First-principles data

Mg2Zr2NiPtZn2 [P-4m2] / r2SCAN meta-GGA / ε2 at 3 eV excluding the intraband (Drude) term: 14 / ε2 at 5 eV excluding the intraband (Drude) term: 9.1
ScZr2Ti3N6 [C2/m] / r2SCAN meta-GGA / N 2p orbital occupancy per atom: 4.2 / centre of gravity of the occupied N 2p states with respect to the Fermi energy: -5.16 eV
NaBa4Pu3O12 [C2/m] / r2SCAN+U / mean atomic volume: 16.5 Å³/atom
VNi14Sn [P4/mmm] / r2SCAN meta-GGA / Sn 5p orbital occupancy per atom: 3.2 / centre of gravity of the occupied Sn 5p states with respect to the Fermi energy: -4.94 eV
LuNiGe2 [Immm] / r2SCAN meta-GGA / L*: 77 / CIE 1976 a* coordinate: -2 / yellowness (b*): 3 / colour coordinate C* (CIELAB): 4
MnPt5Cu4 [Pmma] / r2SCAN meta-GGA / average Bader volume of Mn: 9.7 Å³ / average Bader volume of Pt: 17.4 Å³ / average Bader volume of Cu: 10.0 Å³
CaLaIr4Si4 [P4/mmm] / r2SCAN meta-GGA / first-neighbor distance r(Ir–Si): 2.39 Å / first-neighbor distance r(Ca–Si): 3.16 Å / first-neighbor distance r(La–Si): 3.21 Å
Hf2Pt3Ag [P4mm] / r2SCAN meta-GGA / average Bader volume of Hf: 12.3 Å³ / average Bader volume of Pt: 20.7 Å³ / average Bader volume of Ag: 17.7 Å³
K2NaThF8 [Pmmm] / r2SCAN meta-GGA / DOS effective mass md* of the conduction band: 11 m₀ / NC (300 K): 9e+20 per cm³ / hole eff. mass: 8.8 m₀ / valence band DOS mass: 6.8 m₀ / NV (300 K): 4.5e+20 per cm³ / ΔE to next VB (same spin): 0.03 eV
ScCoC2 [P4/nmm] / r2SCAN meta-GGA / Sc 3d partial density of states at the Fermi level per eV per Sc atom: 0.10 / Co 3d partial density of states at the Fermi level per eV per Co atom: 0.24 / C 2p partial density of states at the Fermi level per eV per C atom: 0.049
Na5CoO2(CO3) [P2] / r2SCAN+U / magnetic moment: 0.00 Bohr magnetons per atom
Tm2Mn2O7 [Fd-3m] / r2SCAN+U / bulk/shear modulus ratio: 1.69 / longitudinal sound velocity: 7.02 km/s / transverse sound velocity: 4.04 km/s / mean sound speed: 4.48 km/s / Debye characteristic temperature: 605 K / minimum lattice thermal conductivity: 1.7 W/m·K